{"formula": "Ag3AsS4", "sg": "I-42m", "xc": "HSE06", "CBM effective mass [m₀]": 0.20}
{"formula": "BiLi2RbCl6", "sg": "R-3", "xc": "r2SCAN", "CBM effective mass [m₀]": 1.12}